DFT results

When wurtzite magnesium telluride(10-10) (P63mc) (slab: large) is calculated with the study of adsorption in HSE06 (starting from r2SCAN's structures), the adsorption energy of H by HSE06 is 1.78 eV.
When Hf3MgN4(021) (Cmmm) is calculated with the study of adsorption in HSE06 (starting from r2SCAN's structures), the adsorption energy of H by HSE06 is -0.33 eV, the adsorption energy of Cl by HSE06 is -2.32 eV and the adsorption energy of H less that of Cl by HSE06 is 1.99 eV.
We ran the study of adsorption in HSE06 (starting from r2SCAN's structures) on CdSr3O4(110) (Pm-3m) (remark: at this coverage) and found that its adsorption energy of H by HSE06 is -0.38 eV.
When Bi6TeO12(11-20) (R-3) is calculated with the study of adsorption in HSE06 (starting from r2SCAN's structures), the adsorption energy of H by HSE06 is 0.26 eV.